Computed values

With ωB97X-D3(BJ), we obtain for the transition state of the gas-phase ligand exchange Pt(CH3)2(cod) + SiH3N(CH3)2 → Pt(N(CH3)2)(CH3)(cod) + SiH3CH3 (singlet path; cod: 1,5-cyclooctadiene) a r_Si–C (forming bond) of 2.12 Å and a Mayer bond order of the forming Si-C bond of 0.70.

With B3LYP-D4/C-PCM, we obtain for the intermediate in the aqueous cleavage of the Si-C bond of Si(OH)3-C2H5 (a cluster model of a low-k film, as made or after a plasma) by HF2⁻ (3 further explicit waters, etchant at 1 mol/L, associative path; at this point: adduct) a length of the Si–C bond to the leaving group of 1.881 Å, a new Si–F bond length of 1.754 Å and a bond angle between the newly attached and departing groups of 93 °.